Computed values

formula; theory; remark; result
isolated Cu adatom on 2 ML of pseudomorphic W on Mo(110); transition-state theory on r2SCAN+rVV10; "not checked against measurements; the added element's arrangement is assumed"; "hopping rate per path in the easiest direction at 25 °C 3.3e+06 s⁻¹; hopping rate per path in the easiest direction at 100 °C 4.1e+07 s⁻¹; hopping rate per path in the easiest direction at 250 °C 7.2e+08 s⁻¹; hopping rate per path in the easiest direction at 400 °C 3.5e+09 s⁻¹"
a single Co adatom on Si(100)-(2×1), with one H on each dimer atom; transition-state theory on HSE06//r2SCAN+rVV10 with r2SCAN+rVV10's prefactor; "the same calculation in r2SCAN+rVV10 missed its lab check on barriers; it lies within the top layers, so is no ordinary adatom"; "hopping rate per path in the easiest direction at 25 °C 7.3e-11 s⁻¹; hopping rate per path in the easiest direction at 100 °C 3.5e-06 s⁻¹; hopping rate per path in the easiest direction at 250 °C 0.79 s⁻¹; hopping rate per path in the easiest direction at 400 °C 730 s⁻¹"
a single Pt adatom on one layer of pseudomorphic Ag on Pt(111); transition-state theory on PBEsol; "not checked against measurements; the added element's arrangement is assumed"; hopping rate per path in the easiest direction at 25 °C 4.7e+10 s⁻¹
single Ru adatom on Cu(100) with 0.25 ML Ag substituted into the top layer; transition-state theory on PBEsol with r2SCAN+rVV10's prefactor; "not checked against measurements; the adatom is metastable, as it's lower once it enters or rearranges the surface; the added element's arrangement is assumed"; "hopping rate per path in the easiest direction at 25 °C 0.17 s⁻¹; hopping rate per path in the easiest direction at 100 °C 84 s⁻¹; hopping rate per path in the easiest direction at 250 °C 99000 s⁻¹; hopping rate per path in the easiest direction at 400 °C 5e+06 s⁻¹"
single Ru adatom on clean RuAl(110); transition-state theory on rev-vdW-DF2; "the same calculation in r2SCAN+rVV10 missed its lab check on barriers; functionals disagree on its spin"; "hopping rate per path in the easiest direction at 25 °C 0.019 s⁻¹; hopping rate per path in the easiest direction at 100 °C 13 s⁻¹; hopping rate per path in the easiest direction at 250 °C 21000 s⁻¹; hopping rate per path in the easiest direction at 400 °C 1.3e+06 s⁻¹"
a single V adatom on Co(0001); transition-state theory on RPBE; "the same calculation in r2SCAN+rVV10 missed its lab check on barriers; functionals disagree on its spin"; "hopping rate per path in the easiest direction at 25 °C 1.3e+09 s⁻¹; hopping rate per path in the easiest direction at 100 °C 6.2e+09 s⁻¹; hopping rate per path in the easiest direction at 250 °C 3.7e+10 s⁻¹; hopping rate per path in the easiest direction at 400 °C 1e+11 s⁻¹"
a single Cr adatom on monolayer MoS2; transition-state theory on rev-vdW-DF2 with r2SCAN+rVV10's prefactor; the same calculation in r2SCAN+rVV10 missed its lab check on barriers; "hopping rate per path in the easiest direction at 25 °C 1.3e+08 s⁻¹; hopping rate per path in the easiest direction at 100 °C 1e+09 s⁻¹; hopping rate per path in the easiest direction at 250 °C 1.1e+10 s⁻¹; hopping rate per path in the easiest direction at 400 °C 4.3e+10 s⁻¹"
isolated Cu adatom on 2 ML of pseudomorphic Ir on Rh(111); transition-state theory on RPBE with PBEsol's prefactor; "not checked against measurements; the added element's arrangement is assumed"; "hopping rate per path in the easiest direction at 25 °C 1.4e+10 s⁻¹; hopping rate per path in the easiest direction at 100 °C 3.9e+10 s⁻¹"
one Mo atom adsorbed on bare β-Mo2N-type tetragonal W2N(001); transition-state theory on rev-vdW-DF2; "the same calculation in r2SCAN+rVV10 missed its lab check on barriers; the adatom is metastable, as it's lower once it enters or rearranges the surface; the surface is metastable, as it has a lower form"; "hopping rate per path in the easiest direction at 25 °C 2.3e-05 s⁻¹; hopping rate per path in the easiest direction at 100 °C 0.056 s⁻¹; hopping rate per path in the easiest direction at 250 °C 410 s⁻¹; hopping rate per path in the easiest direction at 400 °C 56000 s⁻¹"
one Co adatom on strained Ta(110) (εxx = εyy = +3%); transition-state theory on r2SCAN+rVV10; "not checked against measurements; functionals disagree on its spin"; "hopping rate per path in the easiest direction at 25 °C 1400 s⁻¹; hopping rate per path in the easiest direction at 100 °C 110000 s⁻¹; hopping rate per path in the easiest direction at 250 °C 1.5e+07 s⁻¹; hopping rate per path in the easiest direction at 400 °C 2.2e+08 s⁻¹"
a single Co adatom on bare TiC(100); transition-state theory on rev-vdW-DF2 with r2SCAN+rVV10's prefactor; the same calculation in r2SCAN+rVV10 missed its lab check on barriers; "hopping rate per path in the easiest direction at 25 °C 2e+08 s⁻¹; hopping rate per path in the easiest direction at 100 °C 1.5e+09 s⁻¹; hopping rate per path in the easiest direction at 250 °C 1.5e+10 s⁻¹; hopping rate per path in the easiest direction at 400 °C 5.3e+10 s⁻¹"
one adsorbed Pt atom on an Pd(111) substrate; transition-state theory on RPBE with PBEsol's prefactor; "the same calculation in r2SCAN+rVV10 missed its lab check on barriers; the slab's magnetism may be an artefact; only a scale, as the barrier is under 3 kT"; hopping rate per path in the easiest direction at 400 °C 1.8e+11 s⁻¹
Ti monomer on Ti(0001); transition-state theory on PBEsol; "the same calculation in r2SCAN+rVV10 missed its lab check on barriers; the program warned about an electronic state; only a scale, as the barrier is under 3 kT"; "hopping rate per path in the easiest direction at 250 °C 1.2e+11 s⁻¹; hopping rate per path in the easiest direction at 400 °C 2e+11 s⁻¹"
a single H adatom on Ru(0001); transition-state theory on r2SCAN+rVV10; "this method missed its lab check on barriers; the program warned about an electronic state; only a scale, as the barrier is under 3 kT"; hopping rate per path in the easiest direction at 400 °C 1.4e+12 s⁻¹
one adsorbed Ag atom on an Ir(111) substrate; transition-state theory on r2SCAN+rVV10; "this method missed its lab check on barriers; only a scale, as the barrier is under 3 kT"; "hopping rate per path in the easiest direction at 250 °C 1.1e+11 s⁻¹; hopping rate per path in the easiest direction at 400 °C 2e+11 s⁻¹"
single fluorine atom on the clean, distorted (100) face of cubic TaN; transition-state theory on RPBE with rev-vdW-DF2's prefactor; "the same calculation in r2SCAN+rVV10 missed its lab check on barriers; a soft, vacancy-free slab, unlike the real crystal"; "hopping rate per path in the easiest direction at 25 °C 0.00037 s⁻¹; hopping rate per path in the easiest direction at 100 °C 0.62 s⁻¹; hopping rate per path in the easiest direction at 250 °C 3000 s⁻¹; hopping rate per path in the easiest direction at 400 °C 340000 s⁻¹"